First-principles data

Ti2InAlC (P4/mmm) by PBEsol => bulk resistivity at room temperature 41.6 μΩ cm
TiAgGa (P4/nmm) by r²SCAN => bulk resistivity at room temperature 62.8 μΩ cm